formula, symmetry, method, result
BaRh₂, Fd3̄m, GGA-PBEsol, density 9.75 g/cm³; states at Fermi level 1.65 per eV per atom
LaAu4, I4/mmm, r2SCAN+rVV10, formation energy -0.61 eV per atom
BaPtGe₃, I4mm, r²SCAN, phonon-limited resistivity at 300 K along the best direction in r2SCAN 18.70 μΩ cm; ratio of the highest to the lowest resistivity by direction in r2SCAN 1.51; phonon-limited resistivity at 77 K by Ziman's formula in r2SCAN 3.62 μΩ cm; rise of the phonon-limited resistivity with temperature at 300 K in r2SCAN 0.355 % per K; Drude lifetime of the electrons at 300 K in r2SCAN 10.7 fs; plasma energy in r2SCAN 4.65 eV
Cs3Mn2GeCl9, P-3m1, r2SCAN+rVV10, "hole mass in the heaviest direction 3.17 mₑ; holes' distance to the next band at their edge 0.71 eV; electrons' least distance to the next band, among the states near their edge 0.20 eV; holes' least distance to the next band, among the states near their edge 0.61 eV; distance from the electrons' edge to the other spin's 0.00 eV; distance from the holes' edge to the other spin's 0.00 eV"